Calculated properties

Within r2SCAN+rVV10, a SrTiO3–SrZrO3 perovskite superlattice with (001) orientation (1 and 1 cation planes in turn, stress-free, space group Pc) (remark: not checked against measurements) is found to have a maximum atomic displacement of O relative to its ideal position of 0.54 Å.
Sr-site-substituted SrTiO3 in the perovskite structure (1 Mg per 8 f.u.) (stress-free, space group Amm2) was studied in r2SCAN+rVV10 (remark: not checked against measurements), where its maximum atomic displacement of O relative to its ideal position equals 0.36 Å.
Within r2SCAN+rVV10, perovskite BaTiO3 with 1 Al for Ti and 1 F for O in 8 formula units (lowest arrangement found, stress-free, space group Cm) (remark: not checked against measurements) is found to have a maximum atomic displacement of O relative to its ideal position of 0.06 Å and a maximum atomic displacement of F relative to its ideal position of 0.11 Å.
Within r2SCAN+rVV10, Ti-site-substituted CaTiO3 in the perovskite structure (6 Hf per 8 f.u.) (one quasi-random cell, stress-free, space group P1) (remark: not checked against measurements) is found to have a maximum atomic displacement of O relative to its ideal position of 0.67 Å.
Within r2SCAN+rVV10, Al/V co-substituted rutile TiO2 (1 Al and 1 V per 16 f.u., each replacing one Ti) (lowest arrangement found, stress-free, space group Cm) (remark: not checked against measurements) is found to have a maximum atomic displacement of O relative to its ideal position of 0.11 Å.
a rutile TiO2 supercell (8 formula units) with 2 In and 2 Sb substituting for Ti atoms (lowest arrangement found, stress-free, space group C2/m) was studied in r2SCAN+rVV10 (remark: not checked against measurements), where its maximum atomic displacement of O relative to its ideal position equals 0.12 Å.
Within r2SCAN+rVV10, a (111) superlattice of perovskite SrTiO3 and SrZrO3 (3 and 1 cation planes in turn, stress-free, space group P-1) (remark: not checked against measurements) is found to have a maximum atomic displacement of O relative to its ideal position of 0.31 Å.
Within r2SCAN+rVV10, Sc/Sb co-substituted anatase TiO2 with 1 Sc and 1 Sb on the Ti sublattice per 8 f.u. (lowest arrangement found, stress-free, space group Cm) (remark: not checked against measurements) is found to have a maximum atomic displacement of O relative to its ideal position of 0.13 Å.
anatase TiO2 with 1 Ga for Ti and 1 V for Ti in 8 formula units (lowest arrangement found, stress-free, space group P-42m) was studied in r2SCAN+rVV10 (remark: not checked against measurements), where its maximum atomic displacement of O relative to its ideal position equals 0.07 Å.
layered perovskite Sr3Ti2O7 (Ruddlesden-Popper type) with Hf occupying 2 of the Ti sites in every 2 formula units (lowest arrangement found, stress-free, space group Cc) was studied in r2SCAN+rVV10 (remark: not checked against measurements), where its maximum atomic displacement of O relative to its ideal position equals 0.49 Å.
SrTiO3 in the perovskite structure with 1 In and 1 F substituting for Ti and O, respectively, per 8 f.u. (lowest arrangement found, stress-free, space group P1) was studied in r2SCAN+rVV10 (remark: not checked against measurements), where its maximum atomic displacement of O relative to its ideal position equals 0.44 Å and its maximum atomic displacement of F relative to its ideal position equals 0.44 Å.
Sr-site-substituted SrTiO3 in the perovskite structure (4 Ca per 8 f.u.) (one quasi-random cell, (110) film at +2% biaxial strain, space group P1) was studied in r2SCAN+rVV10 (remark: not checked against measurements; for one orientation of the dopants), where its maximum atomic displacement of O relative to its ideal position equals 0.40 Å.
Ruddlesden-Popper Sr2TiO4 with 2 Zr for Ti in 4 formula units (lowest arrangement found, stress-free, space group P21/c) was studied in r2SCAN+rVV10 (remark: not checked against measurements), where its maximum atomic displacement of O relative to its ideal position equals 0.24 Å.
Within r2SCAN+rVV10, Gd-substituted SrTiO3 perovskite (2 Gd replacing Sr, 1 Sr vacancy, 4-f.u. cell) (lowest arrangement found, stress-free, space group Pm) (remark: not checked against measurements) is found to have a maximum atomic displacement of O relative to its ideal position of 0.52 Å.
Ga/Ta co-substituted anatase TiO2 with 2 Ga and 2 Ta on the Ti sublattice per 8 f.u. (lowest arrangement found, stress-free, space group C2/m) was studied in r2SCAN+rVV10 (remark: not checked against measurements), where its maximum atomic displacement of O relative to its ideal position equals 0.08 Å.
Within r2SCAN+rVV10, Y-substituted SrHfO3 perovskite (2 Y replacing Sr, 1 Sr vacancy, 8-f.u. cell) (lowest arrangement found, stress-free, space group Pm) (remark: not checked against measurements) is found to have a maximum atomic displacement of O relative to its ideal position of 0.66 Å.